With rev-vdW-DF2, we obtain for CH3CH(CH3)NC(CH3)N* dissociation to CH3C(CH3)NC(CH3)N* and H* on the Al/Ni-terminated NiAl(110) surface at a preadsorbed Al coverage of 12.8 nm⁻² (in-plane cell area 0.94 nm²) (remark: not checked against measurements; the surface itself rearranges) a ΔE_r (each adsorbed species calculated separately) of 1.09 eV. With RPBE//rev-vdW-DF2, we obtain for the reaction Al(CH3)2ClI* + ZrI3* → Zr(CH3)I3* + Al(CH3)ClI* on Al-terminated D023-ZrAl3(110) (remark: this method puts whole depositions too far uphill) a ΔE_r (each adsorbed species calculated separately) of -0.30 eV. With RPBE//r²SCAN+rVV10, we obtain for the reaction Co(C5H5)(CO)* → Co(C5H5)* + CO* (further dissociation; following CoCp(CO)2 → Co(C5H5)(CO)* + CO*; the grafted Co is bonded to three Cu of the surface) on bare Cu(111) (0.88 nm² cell) (remark: not checked against measurements) a reaction energy of 0.74 eV and a best-site reaction energy to the product, among the sites sampled of 0.66 eV. With rev-vdW-DF2 on r²SCAN+rVV10 geometries, we obtain for the reaction Al-O + H2 → Al-H + H-O of one molecule with one Al-O bond in glassy Zr2Al2O7 (for one 1.86 Å Al–O bond chosen for a low-energy transition state, attacked Al bonded to 5 O, leaving O bonded to 2 Al and 2 Zr at 90°, 132° and 140° to that bond) (remark: the same calculation in r2SCAN+rVV10 missed its lab check on reaction energies; a learned potential made the glass; other bonds change too; the search is unsure in glasses with a metal) a product-state energy with the free molecule plus empty glass as the zero of energy (negative = more stable) of 0.90 eV. Calculations on the ligand transfer F* + Al(CH3)3 → CH3* + AlF(CH3)2, which hands CH3 to a top Al atom (originally bonded to 3 O and 3 F; already with 1 CH3 in place of as many F) on fluorinated alpha-Al2O3(0001), 15.3 F/nm² (surface area of 1.37 nm² per cell) with ωB97M-V//r²SCAN+rVV10 (remark: not checked against measurements; a surface atom is also pulled from its site; other bonds change too; the product has a lower form) yield a reaction energy from the separated reactants to the separated products of 2.71 eV and a ΔE_des of the gaseous product of 2.47 eV. Calculations on HCOOH(ads) → HCOO(ads) + H(ads) on Ir(211) at a CO precoverage of 9.1 nm⁻² (in-plane cell area 1.09 nm²) with optB88-vdW//rev-vdW-DF2 (remark: not checked against measurements) yield a ΔE_r (each adsorbed species calculated separately) of -0.49 eV. Calculations on the etch step (*O)3SiF + HF(g) + NH3(g) → (*O)2SiF2 + *OH + NH3(g) (HF breaking the Si-O back bond, with NH3 as the proton's relay) on amorphous SiO2 surface bearing 4.1 OH per square nanometre (Si site, starting bonds (Å): F 1.59, O 1.60, O 1.63, O 1.63, cell 1.45 nm²) with ωB97M-V//r²SCAN+rVV10 with a CCSD(T) cluster correction (remark: not checked against measurements; one patch of a glass that a learned potential made; one site of one small amorphous model; the reference surface relaxed to a lower form; the surface is metastable, as it has a lower form) yield a reaction energy from the separated reactants to the separated products of -1.01 eV and a reaction energy before product desorption, relative to the separated reactants of -1.68 eV. With r²SCAN+rVV10//rev-vdW-DF2, we obtain for the reaction Hf(cyclo[CCHCHCHCH])Cp(NH)Cl* → Hf(cyclo[CCHCHCHCH])Cp(NH)* + Cl* on Hf/N-terminated HfN(100) (remark: this method puts whole depositions too far uphill) a ΔE_r (each adsorbed species calculated separately) of -0.52 eV. With r²SCAN+rVV10, we obtain for the etch step (*AsH)(*F)GaF2 → the surface without it + GaF3(g) (GaF3 leaving; once the site has reacted with 3 HF) on (110) face of GaAs with no preadsorbed species (simulation cell of 1.35 nm²) (remark: not checked against measurements) a reaction energy ΔE with the products at infinite separation of 2.01 eV and a desorption energy E_des of the volatile product of 1.97 eV. Calculations on the reaction CO* → C* + O* on Al/Cu-terminated η2-CuAl(001) (axes b < c < a) with RPBE//rev-vdW-DF2 (remark: not checked against measurements) yield a ΔE_r (each adsorbed species calculated separately) of -0.56 eV. With RPBE//rev-vdW-DF2, we obtain for HCOOH(ads) → COOH(ads) + H(ads) on Mo(110) at an I precoverage of 5.3 nm⁻² (in-plane cell area 1.12 nm²) (remark: not checked against measurements) a ΔE_r (each adsorbed species calculated separately) of -0.69 eV. Calculations on the reaction Zn-O + HCl → Zn-Cl + H-O of one molecule with one Zn-O bond in glassy InGaZnO4 (lowest among the bonds of this kind examined) with rev-vdW-DF2 on r²SCAN+rVV10 geometries (remark: the same calculation in r2SCAN+rVV10 missed its lab check on reaction energies; a learned potential made the glass; the search is unsure in glasses with a metal; the attacked bond doesn't fully break) yield a product-state energy with the free molecule plus empty glass as the zero of energy (negative = more stable) of -0.83 eV. Calculations on the reaction O-H* + InMe3 → O-InMe2* + CH4 (first ligand exchange) on OH/H2O-terminated GaN(0001) in a 3:1 ratio over all outermost Ga atoms (A = 1.05 nm² per surface cell) with RPBE//r²SCAN+rVV10 (remark: not checked against measurements; the polar slab has an unscreened field) yield a reaction energy from separated reactants to separated products, best site found of -1.32 eV. With rev-vdW-DF2, we obtain for the reaction Zr(CH3O)(MeCp)2(CH3)* → Zr(CH3O)(MeCp)2* + CH3* on Si-terminated ZrSi2(021) (axes c < a < b) (remark: this method puts whole depositions too far uphill) a ΔE_r (each adsorbed species calculated separately) of -1.16 eV. With r²SCAN+rVV10, we obtain for the reaction N-SiH2(NHtBu)* + N → N-SiH(NHtBu)* + NH (hydrogen abstraction by a radical; following N-H* + SiH2(NHtBu)2 → N-SiH2(NHtBu)* + tBuNH2; the grafted Si is bonded to one NH of the surface) on β-Si3N4(0001) with 6.0 NH2 and 6.0 NH per nm² (1.50 nm² cell) (remark: not checked against measurements) a reaction energy from separated reactants to separated products of 0.36 eV, an overall reaction energy at the most favourable site found (isolated reactants → isolated products) of 0.29 eV, a ΔE (separated reactants → adsorbed products, before desorption) of 0.08 eV and a volatile by-product desorption energy of 0.28 eV. Calculations on SiH3CH3* → SiH2CH3* + H* over Si-terminated NbSi2(10-12) in the presence of 7.8 CH3O per nm² (in-plane cell area 1.53 nm²) with optB88-vdW//rev-vdW-DF2 (remark: not checked against measurements; the surface itself rearranges; an adsorbed state may be short-lived) yield a ΔE_r (each adsorbed species calculated separately) of 0.69 eV. With rev-vdW-DF2, we obtain for the reaction RuH(PF3)3* → RuH(PF3)2* + PF3* on Al/Ru-terminated RuAl(110) (remark: this method puts whole depositions too far uphill) a ΔE_r (each adsorbed species calculated separately) of -0.53 eV. With RPBE//rev-vdW-DF2, we obtain for N2O(ads) → N2(ads) + O(ads) on Ru(0001) at a PhEt precoverage of 1.3 nm⁻² (1.59 nm² cell, PhEt: ethylbenzene) (remark: not checked against measurements) a ΔE_r (each adsorbed species calculated separately) of -2.87 eV. Calculations on scission of surface-bound CH3NC(CH3)NCH into surface-bound CH3CNCH and CH3N on the Co/Si termination of CoSi2(110) with r²SCAN+rVV10//rev-vdW-DF2 (remark: not checked against measurements) yield a ΔE_r (each adsorbed species calculated separately) of -0.44 eV. Calculations on the reaction Ge-O + NH3 → Ge-NH2 + H-O of one molecule with one Ge-O bond in amorphous GeO2 (at one 1.76 Å bond picked as typical, with the attacked Ge bonded to O at 1.76, O at 1.76, O at 1.76 and O at 1.77 Å, and the leaving O to 2 Ge at an angle of 126° to the bond) with PBE0-D3(BJ) on r²SCAN+rVV10 geometries (remark: the same calculation in r2SCAN+rVV10 missed its lab check on reaction energies; a learned potential made the glass; other bonds change too; includes a lasting rearrangement of the glass) yield a product-state energy with the free molecule plus empty glass as the zero of energy (negative = more stable) of 0.04 eV. With optB88-vdW//rev-vdW-DF2, we obtain for dissociation of adsorbed cyclo[C(CH3)(SiCl3)CHCHCHCH] into adsorbed MeCp and adsorbed SiCl3 on Si-terminated HfSi(210), with axes b < c < a (remark: not checked against measurements) a ΔE_r (each adsorbed species calculated separately) of -2.31 eV. With rev-vdW-DF2, we obtain for the reaction Rh(MeCp)(chd)* → Rh(MeCp)* + chd* on Rh(100) (chd: 1,3-cyclohexadiene) (remark: this method puts whole depositions too far uphill; an adsorbed state has a lower form, perhaps behind a barrier; a ligand is bound by another atom than usual; an adsorbate's ring lies on the surface, and has nearly left its metal) a ΔE_r (each adsorbed species calculated separately) of -2.88 eV. Calculations on the etch step F2(g) → F (on a further Si and a further Si) + F (on the site's own Si), with the surface's Si-Si parted (the first reaction of F2 near the Si-Si dimer bond of (*Si)2(*SiH)SiH; biaxially strained by +2%) on Si(100)-(2×1):H with one H per dimer atom (simulation cell of 1.23 nm²) with rev-vdW-DF2//r²SCAN+rVV10 (remark: not checked against measurements) yield a ΔE (separated reactants → product) of -5.73 eV. With r²SCAN+rVV10, we obtain for the reaction S-S + CH3OH → S-OCH3 + H-S of one molecule with one S-S bond in amorphous GeS2 (at one 2.05 Å bond picked as typical, with the attacked S bonded to 1 S and 1 Ge, and the leaving S to 1 S and 1 Ge at an angle of 101° to the bond) (remark: this method missed its lab check on reaction energies; a learned potential made the glass) a product-state energy with the free molecule plus empty glass as the zero of energy (negative = more stable) of 0.71 eV. With RPBE//rev-vdW-DF2, we obtain for the surface step H2* → 2 H* over mixed Co/Si-terminated CoSi(100) carrying 8.5 Cl per nm² (in-plane cell area 1.17 nm²) (remark: not checked against measurements; the surface itself rearranges) a ΔE_r (each adsorbed species calculated separately) of -0.14 eV. With rev-vdW-DF2//r²SCAN+rVV10, we obtain for the reaction ZnEt2 → ZnEt* + Et* (dissociative adsorption) on bare Co(0001) surface (A = 0.84 nm² per surface cell) (remark: not checked against measurements) a reaction energy ΔE, separated reactants → product of -1.92 eV. With optB88-vdW//rev-vdW-DF2, we obtain for the reaction Al(CH3)3F* + WOF3* → Al(CH3)2F* + WO(CH3)F3* on W(110) (remark: this method puts whole depositions too far uphill; a pose with a barely broken bond is lower; a bond is so stretched that an adsorbate may be little more than its pieces) a ΔE_r (each adsorbed species calculated separately) of -0.13 eV. Calculations on the reaction Ga(CH3)3(g) → Ga(CH3)2* + CH3* (dissociative adsorption; Ga(CH3)2 goes to the N atom and CH3 to the Ga atom) at two bonded surface atoms (bare Ga and bare N) on GaAs(110) clean surface (A = 1.35 nm² per surface cell) with RPBE//r²SCAN+rVV10 (remark: not checked against measurements) yield a reaction energy ΔE, separated reactants → product of -0.47 eV. Calculations on SiH3Cl* dissociation to SiH2Cl* and H* on the Ni/Si-terminated NiSi(111) surface at a preadsorbed Ni coverage of 7.8 nm⁻² (in-plane cell area 1.16 nm²) with optB88-vdW//rev-vdW-DF2 (remark: not checked against measurements; an adsorbed state may be short-lived; it may split as it lands) yield a ΔE_r (each adsorbed species calculated separately) of -0.97 eV. With optB88-vdW//rev-vdW-DF2, we obtain for the reaction (Cp)* → cyclo[CCHCHCHCH]* + H* on Si-terminated PtSi(011) (axes b < a < c) precovered with 15.8 Si per nm² (in-plane cell area 1.58 nm²) (remark: not checked against measurements; the surface itself rearranges; the layer rearranges into a higher form than its reference, and a lower one may exist; an adsorbed state may be short-lived; the layer rearranges into a lower form than its reference; the search may have missed a lower arrangement of the layer) a ΔE_r (each adsorbed species calculated separately) of -0.39 eV. Calculations on the reaction MoBr* + H* → Mo* + HBr* on Mo/Si-terminated tetragonal MoSi2(110) with RPBE//rev-vdW-DF2 (remark: this method puts whole depositions too far uphill) yield a ΔE_r (each adsorbed species calculated separately) of 2.02 eV. With r²SCAN+rVV10//rev-vdW-DF2, we obtain for the reaction Al(CH3CH(CH2)CH3)(iPr-amd)* → Al(iPr-amd)* + CH3CH(CH2)CH3* on Al/Cu-terminated θ-CuAl2(101) (iPr-amd: N,N'-diisopropylacetamidinate) (remark: this method puts whole depositions too far uphill) a ΔE_r (each adsorbed species calculated separately) of 0.41 eV.